Simulation summary

1. tetragonal Hf2Ni(101) surface (I4/mcm, No. 140), non-spin-polarized: r2SCAN work function Φ 3.69 eV
2. monoclinic Sc5Rh2(311) surface (C2/c, No. 15): r2SCAN work function Φ 2.99 eV
3. tetragonal SmRh2Ge2(100) surface (P4/nmm, No. 129): r2SCAN work function Φ 4.09 eV
4. orthorhombic PaTaC2(110) surface (Pnma, No. 62): r2SCAN work function Φ 3.37 eV
5. hexagonal RuB (ruthenium monoboride) (P-6m2, No. 187), (11-20) surface: r2SCAN work function Φ 4.29 eV
6. tetragonal MnPd4(121) surface (I4/m, No. 87): r2SCAN work function Φ 4.92 eV
7. orthorhombic Hf5ZrN4(120) surface (Pmmm, No. 47): r2SCAN work function Φ 3.02 eV
8. cubic ZrZn3(111) surface (Pm-3m, No. 221): r2SCAN work function Φ 3.53 eV
9. hexagonal Hf5Si3N(11-22) surface (P63/mcm, No. 193): PBEsol work function Φ 3.83 eV
10. Heusler Pd2TiSn(111) surface: r2SCAN work function Φ 4.77 eV
11. tetragonal SmIr2Si2(103) surface (I4/mmm, No. 139): r2SCAN work function Φ 4.19 eV
12. orthorhombic ThTiN2(102) surface (Pmmn, No. 59): r2SCAN work function Φ 2.92 eV
13. monoclinic Y4NiS3(111) surface (P2/c, No. 13), non-spin-polarized: r2SCAN work function Φ 2.80 eV
14. hexagonal Hf2BP(10-13) surface (P63/mmc, No. 194): r2SCAN work function Φ 4.39 eV
15. LiBC (P-6m2), (0001) surface: r2SCAN work function Φ 1.86 eV
16. cubic LiIrAl2(221) surface (Fm-3m, No. 225): r2SCAN work function Φ 3.88 eV
17. α-MnAs (P63/mmc), (10-10) surface: r2SCAN work function Φ 4.86 eV
18. trigonal Mn4FeGe3(11-22) surface (P-31m, No. 162): r2SCAN work function Φ 4.32 eV
19. monoclinic LuTe3 (lutetium tritelluride) (P21/c, No. 14), (001) surface: r2SCAN+rVV10 work function Φ 6.13 eV
20. cubic MgAuIn(210) surface (F-43m, No. 216): PBEsol work function Φ 4.11 eV
21. PtAlSi (Cmce), (201) surface: r2SCAN work function Φ 4.85 eV
22. Ba2Cu5Si2 (Cmcm), (001) surface: r2SCAN work function Φ 1.95 eV
23. orthorhombic TiTe5(041) surface (Cmcm, No. 63): r2SCAN+D4 work function Φ 4.64 eV
24. monoclinic MoS3 (molybdenum trisulfide) (P21/m, No. 11), (20-1) surface: r2SCAN+rVV10 work function Φ 4.67 eV